When the gas-phase silylation SiH2Cl2 + SiH2Cl2 → SiHCl2SiHCl2 + H2 is calculated with PW6B95-D3(BJ)//ωB97X-D3(BJ) (remark: not checked against measurements), the heat of reaction ΔH at 298 K is 13.3 kJ mol⁻¹.

When the gas-phase ion-pair formation e⁻ + HfCp2(OMe)2 → HfCp2(OMe)⁺ + OCH3⁻ + e⁻ is calculated with ωB97M-V//ωB97X-D3(BJ) (remark: not checked against measurements), the thermodynamic threshold energy at 0 K is 8.24 eV.

When the reaction cod* + O* → cyclo[CCH2CH2CHCHCH2CH2CH]* + OH* on Rh(211) (cod: 1,5-cyclooctadiene) is calculated with optB88-vdW//rev-vdW-DF2 (remark: the same calculation in rev-vdW-DF2 missed its lab check), the ΔE‡ from the separately adsorbed reactants is 1.20 eV.

When the reaction O-H* + HfCp2Cl2 → O-Hf(C5H5)Cl2* + CpH (HfCp2Cl2 = dichlorobis(cyclopentadienyl)hafnium) at a full inhibitor layer of aniline (bound by aniline + OH* → C6H6N* + H2O; 4.2 per nm²), less one molecule per cell, on amorphous HfO2 with 6.7 OH per nm² (1.19 nm² cell, gas at 10 Pa) is calculated with transition-state theory on rev-vdW-DF2//r²SCAN+rVV10 (remark: not checked against measurements; from a constrained structure, not a true saddle; one patch of a glass that a learned potential made; with estimated vibrations), the decadic logarithm of the rate coefficient in s⁻¹ for reaction out of the adsorbed state at 250 °C is -11.9.

When a 4-layer stack of BN in Ab Bc Ab Bc stacking (planes listed from the bottom, A/B/C for anions, doped via symmetric top and back gates, Fermi-Dirac smearing of 300 K, atomic coordinates frozen) is calculated with r²SCAN+rVV10 (remark: not checked against measurements), the carrier density in layer 1 from the bottom normalized to the total of 3×10¹³ holes/cm² is 0.46, the carrier density in layer 2 from the bottom normalized to the total of 3×10¹³ holes/cm² is 0.05, the carrier density in layer 3 from the bottom normalized to the total of 3×10¹³ holes/cm² is 0.19, the carrier density in layer 4 from the bottom normalized to the total of 3×10¹³ holes/cm² is 0.31, the carrier density in layer 1 from the bottom normalized to the total of 1×10¹³ holes/cm² is 0.47 and the carrier density in layer 2 from the bottom normalized to the total of 1×10¹³ holes/cm² is 0.07.

We ran rev-vdW-DF2 on the reaction Mo(NH)I3* → Mo(NH)I2* + I* on Mo/N-terminated β-Mo2N(001) (remark: this method puts whole depositions too far uphill; the program warned about an electronic state) and found that its ΔE_r (each adsorbed species calculated separately) is -0.60 eV.

We ran r²SCAN+rVV10 on a C atom (in C7H11HfN; bonded to 3 H and N; one of 2 alike) of the adsorbed product of the step O-Hf(C5H5)(NMe2)2* + H → O-Hf(C5H5)(NMe2)* + HNMe2 (earlier: HfCp(NMe2)3 binds at O-H and loses NMe2 as HNMe2) on OH-terminated α-cristobalite SiO₂(101) bearing 4.9 single Si–OH groups per square nanometer (adsorbate coverage of 0.61 per nm²) (remark: the product may have lower forms) and found that its shortest C–H bond length is 1.09 angstrom, its longest C–H bond is 1.10 angstrom, its C-N bond distance is 1.47 angstrom and its height z (z = 0 at the top heavy atom of the adsorbate-free surface) is 2.8 angstrom.

When the reaction COH* → CO* + H* on Si-terminated tetragonal MoSi2(112) is calculated with rev-vdW-DF2 (remark: this method missed its lab check), the intrinsic activation energy of the surface step, from the adsorbed reactant is 0.85 eV.